Computed values

Crystal, Symmetry, System, Functional, Remark, Smallest-magnitude principal value of the ¹⁷O hyperfine tensor [MHz], ¹⁷O principal hyperfine coupling constant (middle by magnitude) [MHz], Oxygen-17 hyperfine interaction tensor eigenvalue farthest from zero [MHz], Core contribution to the ¹⁷O Fermi contact term [MHz]
alpha-quartz SiO₂, P3₂21, "complex of a H interstitial and P incorporated on the Si sublattice (Hᵢ–P_Si), charge +1, spin 1/2, about C1 symmetry, nucleus: O with 1 P at 1.55 Å and 1 Si at 1.68 Å, 1.55 Å from the atom with the most spin", HSE06, this charge is never the stable one, -3.12, -4.10, -63.9, 15.9